Computed values

Compound & Space group & Functional & Remark & Formation energy from the elements [eV per atom] \\
\hline
BaCaIrZn6 & P3m1 & DFT (PBEsol) & - & -0.18 \\
CaOBr & C2/m & DFT (LDA) & doubtful: it includes the strain energy of another functional's geometry & -2.32 \\